Simulation summary

Q: What does hybrid DFT (HSE06) give for Si on Ga's site next to Te on P's site in zinc-blende GaP in F-43m (charge +1, spin 1/2, about C3v symmetry, nucleus: P with 4 Ga at 2.36 to 2.37 Å, 5.88 Å from the atom with the most spin, mean of 6 alike) (remark: this charge is never the stable one; rough, as it's sensitive to the k-mesh; the isotropic part lacks core polarization)?
A: The isotropic component of the phosphorus-31 hyperfine tensor is 16.2 MHz and the ³¹P dipolar HFC A_dip (A∥ = A_iso + 2A_dip) is 0.99 MHz.